Ba₂YTaS₆ [Fm-3m] | r2SCAN+rVV10 | formation energy from the elements -2.0 eV/atom
Sc₆CoRh₂ [Fmmm] | r2SCAN meta-GGA | formation energy from the elements -0.5 eV/atom